With transition-state theory on rev-vdW-DF2//r²SCAN+rVV10 (no better than guessing on published processes), we obtain for the initial uptake of HfI4 after the inhibitor 3-hexyne (100 Pa; a layer with a one-molecule gap in each cell wherever it stays) on bare W(110) versus amorphous Si3N4 with 4.3 NH2 and 4.3 NH per nm² (precursor at 10 Pa) (remark: this method missed its lab check on sticking probabilities; first steps on ideal surfaces, not a film's selectivity; one patch of a glass that a learned potential made; the slab has a lower form; this approach missed its lab check on selectivity; uptake on Si3N4 may be too high; uptake on W(110) may be too high) a log10[uptake rate on W(110) / uptake rate on Si3N4] at 150 °C of 0.0 and a log10[uptake rate on W(110) / uptake rate on Si3N4] at 250 °C of 0.0.